Calculations on RaAg2SiS4 (I222) (+1.2% shear strain between [010] and [001]) with PBEsol yield a hole conductivity effective mass (directional harmonic mean) of 0.417 mₑ, a strain energy of 0.130 meV atom⁻¹ and a σ_shear of 0.138 GPa.

Calculations on Al4PBiSb2 (I-42m, no. 121) with SCAN yield a hole conductivity effective mass (directional harmonic mean) of 0.177 mₑ.

Calculations on Li6PO5I (F-43m, no. 216) with LDA yield a hole conductivity effective mass (directional harmonic mean) of 2.538 mₑ, a G_VRH of 40.00 GPa, an isotropic Young's modulus in the Voigt–Reuss–Hill (VRH) scheme of 100.3 GPa, a stiffness matrix element C11 of 117.0 GPa and a stiffness matrix element C12 of 43.52 GPa.

With WC, we obtain for SrTaNO2 (Pmc2_1, no. 26) (-2% uniaxial strain parallel to [010]) (remark: doubtful) a hole conductivity effective mass (directional harmonic mean) of 0.759 mₑ.